Computed values

Calculations on triclinic LiAc₄Ti₃O₁₂ (No. 2) with r2SCAN+U yield a net magnetization of 0.00 μB per atom.

Calculations on Ra2Ag5AmS6 (C2/m) with r2SCAN yield a net magnetization of 0.43 μB per atom.